| Formula | Symmetry | Case | Theory | Remark | Result |
|---|---|---|---|---|---|
| stishovite (SiO2) | - | (001) surface plane, film 8.1 angstroms in thickness | PBE | - | mean distance to the nearest neighbour 1.703 Å; distance between the film's outermost nuclei 7.006 Å; shortest distance between two atoms 1.667 Å |
| Co2GeSi | P21 | (001) surface, 9.1 Å film | PBE | - | mean distance to the nearest neighbour 2.298 Å; distance between the film's outermost nuclei 8.435 Å; shortest distance between two atoms 2.224 Å |
| tetragonal double perovskite GaSr2SbO6 (100) surface | - | film 8.3 angstroms in thickness | r2SCAN | - | mean distance to the nearest neighbour 2.016 Å; distance between the film's outermost nuclei 7.773 Å; shortest distance between two atoms 1.798 Å |
| rhombohedral BiSbSe2Te | R-3m | atomically thin sheet, layer number N = 1 | PBE+D3(BJ) | - | mean distance to the nearest neighbour 2.899 Å; height between the outermost atoms 7.255 Å; lattice constant a 4.142 Å |
| YAl2N3 | P-3m1 | (10-10) surface, 13.4 Å film | PBE | - | mean distance to the nearest neighbour 1.952 Å; distance between the film's outermost nuclei 12.63 Å; shortest distance between two atoms 1.795 Å |
| MnP-type IrSi (001) surface | - | film 12.5 angstroms in thickness | PBEsol | - | mean distance to the nearest neighbour 2.394 Å; distance between the film's outermost nuclei 11.38 Å; shortest distance between two atoms 2.377 Å |
| tetragonal Zr2Si (101) surface | I4/mcm | film 10.3 angstroms in thickness | PBEsol | - | mean distance to the nearest neighbour 2.714 Å; distance between the film's outermost nuclei 8.687 Å; shortest distance between two atoms 2.601 Å |
| cubic Cs2GeCl6 (111) surface | Fm-3m | film 11.8 angstroms in thickness | PBEsol | - | mean distance to the nearest neighbour 2.589 Å; distance between the film's outermost nuclei 8.629 Å; shortest distance between two atoms 2.303 Å |
| V2ZnAl | P4/mmm | (110) surface, 9.1 Å film | PBEsol | - | mean distance to the nearest neighbour 2.554 Å; distance between the film's outermost nuclei 7.607 Å; shortest distance between two atoms 2.491 Å |
| HfSnSe2Te2 | Pm | sheet, 1 layer | r2SCAN+D3(BJ) | - | mean distance to the nearest neighbour 2.736 Å; height between the outermost atoms 3.508 Å; lattice constant a 3.828 Å; lattice constant b 6.985 Å |
| MgO | - | film with its surfaces parallel to the (001) planes, ca. 8 Å thick, outermost magnesium exchanged for zinc | PBEsol | - | mean distance to the nearest neighbour 2.105 Å; height between the outermost atoms 6.412 Å; distance from a replaced site to the nearest atom of the rest of the film 2.105 Å |
| Ba4HgCdSn2 | R-3m | (10-10) surface, 8.7 Å film | PBE | - | mean distance to the nearest neighbour 3.518 Å; distance between the film's outermost nuclei 6.965 Å; shortest distance between two atoms 3.402 Å |
| tetragonal Ni3Fe2Ru (110) surface | P4/mmm | film 5.3 angstroms in thickness | PBEsol | - | mean distance to the nearest neighbour 2.444 Å; distance between the film's outermost nuclei 3.561 Å; shortest distance between two atoms 2.417 Å |
| tetragonal V2CN (110) surface | P4/mmm | film 4.1 angstroms in thickness | PBE | - | mean distance to the nearest neighbour 1.999 Å; distance between the film's outermost nuclei 2.200 Å; shortest distance between two atoms 1.963 Å |
| CaCl2 | Fm-3m | (111) surface, 7.6 Å film | PBEsol | - | mean distance to the nearest neighbour 2.854 Å; distance between the film's outermost nuclei 5.912 Å; shortest distance between two atoms 2.825 Å |
| monoclinic TiHfSi4 (001) surface | P2/c | film 6.1 angstroms in thickness | PBE | - | mean distance to the nearest neighbour 2.510 Å; distance between the film's outermost nuclei 4.976 Å; shortest distance between two atoms 2.445 Å |
| purple plague (AuAl2) | Fm-3m | (111) surface plane, film 13.9 angstroms in thickness | PBEsol | - | mean distance to the nearest neighbour 2.572 Å; distance between the film's outermost nuclei 11.74 Å; shortest distance between two atoms 2.544 Å |
| rock-salt InP (001) surface | Fm-3m | film 8.2 angstroms in thickness | PBEsol | - | mean distance to the nearest neighbour 2.692 Å; distance between the film's outermost nuclei 5.574 Å; shortest distance between two atoms 2.652 Å |
| hexagonal AlRhTh (10-10) surface | P-62m | film 12.3 angstroms in thickness | r2SCAN | - | mean distance to the nearest neighbour 2.729 Å; distance between the film's outermost nuclei 11.02 Å; shortest distance between two atoms 2.570 Å |
| Ni3Si | Pm-3m | (111) surface, 10.0 Å film | PBEsol | - | mean distance to the nearest neighbour 2.428 Å; distance between the film's outermost nuclei 7.951 Å; shortest distance between two atoms 2.415 Å |
| tetragonal PaYO4 (110) surface | I4_1/amd | film 7.5 angstroms in thickness | r2SCAN | - | mean distance to the nearest neighbour 2.186 Å; distance between the film's outermost nuclei 5.751 Å; shortest distance between two atoms 2.132 Å |
| Ti2SiGe | C2/m | (100) surface, 6.6 Å film | PBE | - | mean distance to the nearest neighbour 2.634 Å; distance between the film's outermost nuclei 4.587 Å; shortest distance between two atoms 2.614 Å |
| monoclinic SnSiO4 (010) surface | P2_1/c | film 6.8 angstroms in thickness | PBEsol | - | mean distance to the nearest neighbour 1.786 Å; distance between the film's outermost nuclei 6.474 Å; shortest distance between two atoms 1.685 Å |
| InAlSe2 | - | sheet | PBEsol | - | mean distance to the nearest neighbour 2.504 Å; height between the outermost atoms 5.303 Å; lattice constant a 3.847 Å; lattice constant b 20.03 Å; mean distance from Al to its 4 nearest neighbours 2.500 Å |
| orthorhombic TaLiO3 (010) surface | Cmcm | film 7.5 angstroms in thickness | PBEsol | - | mean distance to the nearest neighbour 1.857 Å; distance between the film's outermost nuclei 6.028 Å; shortest distance between two atoms 1.778 Å |
| monoclinic Cu5Au (001) surface | P2/m | film 6.4 angstroms in thickness | PBE | - | mean distance to the nearest neighbour 2.590 Å; distance between the film's outermost nuclei 4.389 Å; shortest distance between two atoms 2.570 Å |
| monoclinic MoNbAs2 (010) surface | P2_1/m | film 3.5 angstroms in thickness | PBE | - | mean distance to the nearest neighbour 2.542 Å; distance between the film's outermost nuclei 2.507 Å; shortest distance between two atoms 2.519 Å |
| orthorhombic Ge3Si2C (100) surface | Imm2 | film 5.5 angstroms in thickness | LDA | - | mean distance to the nearest neighbour 2.044 Å; distance between the film's outermost nuclei 4.515 Å; shortest distance between two atoms 1.773 Å |
| wurtzite HgSe (11-20) surface | - | film 4.3 angstroms in thickness | PBEsol | - | mean distance to the nearest neighbour 2.552 Å; distance between the film's outermost nuclei 2.595 Å; shortest distance between two atoms 2.552 Å |
| hexagonal GaTi2 (10-10) surface | P6_3/mmc | film 11.6 angstroms in thickness | PBEsol | - | mean distance to the nearest neighbour 2.591 Å; distance between the film's outermost nuclei 10.36 Å; shortest distance between two atoms 2.549 Å |
| Ru | - | (001) film, about 9 Å thick, with Ni for the outermost Ru | PBEsol | - | mean distance to the nearest neighbour 2.528 Å; height between the outermost atoms 7.040 Å; distance from a replaced site to the nearest atom of the rest of the film 2.493 Å |
| CrAsS4 | - | atomically thin sheet | r2SCAN | not the ground state | mean distance to the nearest neighbour 2.213 Å; height between the outermost atoms 3.667 Å; lattice constant a 7.294 Å; lattice constant b 11.30 Å; mean distance from As to its 4 nearest neighbours 2.184 Å |